DFT results

Q: What does transition-state theory on ωB97M-V//r2SCAN+rVV10 give for butanethiol adsorbed on a-SiO₂ slab with 4.1 surface OH per nm² (1.45 nm² surface unit cell) (remark: not checked against measurements; one patch of a glass that a learned potential made; the slab has a lower form)?
A: The Arrhenius activation energy of molecular desorption (250 °C) is 0.82 eV, the log10 of the rate constant of molecular desorption in s⁻¹ (150 °C) is 7.6, the log10 of the rate constant of molecular desorption in s⁻¹ (250 °C) is 9.5, the log10 of the rate constant of molecular desorption in s⁻¹ (350 °C) is 10.8 and the log10 of the rate constant of molecular desorption in s⁻¹ (450 °C) is 11.7.